{"formula": "AgCd2AlTe4", "sg": "I-42m", "case": "vacant aluminum site, optimal growth conditions for forming the defect", "xc": "r²SCAN+rVV10 with HSE06 band edges", "defect formation energy at mid-gap [eV]": 1.56}